## AgHg2AlTe4 (#121)
r2SCAN+rVV10 results
mean phonon frequency (Ag): 78 cm-1
mean phonon frequency (Hg): 59 cm-1
mean phonon frequency (Al): 275 cm-1
mean phonon frequency (Te): 109 cm-1

## LaYIn2Se4 (#10)
r2SCAN+rVV10 results
mean phonon frequency (La): 111 cm-1
mean phonon frequency (Y): 136 cm-1
mean phonon frequency (In): 51 cm-1
mean phonon frequency (Se): 117 cm-1

## Cs2BeF4 (#62)
r²SCAN results
mean phonon frequency (Cs): 65 cm-1
mean phonon frequency (Be): 714 cm-1
mean phonon frequency (F): 257 cm-1

## Ba2PCl (#166)
r2SCAN+rVV10 results
mean phonon frequency (Ba): 84 cm-1
mean phonon frequency (P): 196 cm-1
mean phonon frequency (Cl): 112 cm-1

## NbO2 (#88)
r²SCAN results
mean phonon frequency (Nb): 239 cm-1
mean phonon frequency (O): 429 cm-1

## Ca3Ga2Sn2SiO12 (I41/acd)
r²SCAN results
mean phonon frequency (Ca): 224 cm-1
mean phonon frequency (Ga): 253 cm-1
mean phonon frequency (Sn): 215 cm-1
mean phonon frequency (Si): 579 cm-1
mean phonon frequency (O): 467 cm-1

## Ba3Al2As4 (#62)
r2SCAN+rVV10 results
mean phonon frequency (Ba): 81 cm-1
mean phonon frequency (Al): 275 cm-1
mean phonon frequency (As): 141 cm-1

## Zn2SiSe4 (#121)
r²SCAN results
mean phonon frequency (Zn): 143 cm-1
mean phonon frequency (Si): 368 cm-1
mean phonon frequency (Se): 154 cm-1